Simulation summary

Formula, Symmetry, Case, Theory, Remark, Result
La5Zn4Al, P4/mmm, -, GGA-PBEsol, -, volume 25.4 Å³/atom
AlIn5As6(10-10) slab, P31m, 19.1 Å film, DFT-LDA, doubtful: it includes the strain energy of another functional's geometry, surface energy 0.59 J/m2
Bi2SrBa2, P-3m1, -, GW (G0W0@r²SCAN), -, calculated band gap 0.79 eV
VHfS2Se2, Pm, -, rVV10, -, volume 21.8 Å³/atom
BiSb7S12, Pm, -, TPSS, -, hole mass (harmonic mean over directions) 0.967 m_e
Sn2Pb2MgSe5(1 0 0) slab, Imm2, 8.3 Å film, BLYP, -, electron affinity 3.20 eV
ZrPtSe2Te2, P-3m1, "neutral Pt vacancy, 24-atom cell, from the pure elements", DFT-LDA, doubtful: it includes the strain energy of another functional's geometry, formation energy 2.37 eV
D1a Ni4Mo(1 0 0) slab, -, 8.5 Å film, r²SCAN, -, surface energy 3.07 J/m2
CdMgTe2, C2/m, "neutral Mg on the Cd site, 48-atom cell", r²SCAN+SOC, "doubtful: the average over energy may be far from the value at the Fermi level itself, and can even change the other way", density of states within about 0.4 eV of the Fermi level 0.249 states/eV per atom
HgCd2C3N6, C2/m, -, r²SCAN, -, calculated band gap 1.63 eV
PtMg4Si2(11-20) slab, R-3m, 8.8 Å film, GGA-PBEsol, -, surface energy 0.97 J/m2
Ga2IrV3Zr2, Imm2, -, HSE, -, magnetic moment 0.76 μB/atom
V4NbB6, Cmmm, "Fe dopant on a vanadium site (site 2 of 2), 1 in 16", MACE-MPA-0 (machine-learned potential), -, substitution energy 1.42 eV
SnGe5Se3Te2S, Cm, -, GGA-PBEsol, -, formation energy -0.22 eV/atom
ZnHgCdS3, Pmm2, "neutral H interstitial, 24-atom cell, from the pure elements", PET-OMAD-S (machine-learned potential), -, formation energy 0.88 eV
Al2Ga3NP4, -, "(010) surface slab, about 8 Å thick (on the ordered crystal's own axes), with Sb for the outermost P", HSEsol, -, ionization potential 5.28 eV
HgSnCs2Br6, R-3, -, r²SCAN+rVV10, -, hole mass (harmonic mean over directions) 0.452 m_e
Ga2Zn3Sr, P6/mmm, -, HISS, -, density of states within about 0.4 eV of the Fermi level 0.262 states/eV per atom
LaHCl2, R3m, "neutral La vacancy, 28-atom cell", r²SCAN+D3(BJ), -, net spin moment of the cell 1 μB
Al4Mo11Nb, Amm2, "Ga dopant on an Al site (next to 11 Mo and 1 Nb), 1 in 8", BEEF-vdW, -, density of states within about 0.4 eV of the Fermi level 0.438 states/eV per atom
Al5Cu(1 0 1) slab, P4/mmm, 10.9 Å film, HISS, -, work function 4.16 eV
La5CaS8, I-4, "neutral S vacancy (site 1 of 2), 28-atom cell, from the pure elements", r²SCAN, -, formation energy 4.52 eV
Gd2CoAl4Ge2, I4/mmm, -, r²SCAN+SOC, -, "density of states within about 0.2 eV of the Fermi level 0.260 states/eV per atom; largest spin moment on one atom 6.812 μB; largest orbital moment on one atom, in size 0.012 μB"
Fr2ScInCl6, Fm-3m, "(110) surface, 7.7 Å film", HSE, -, electron affinity 2.22 eV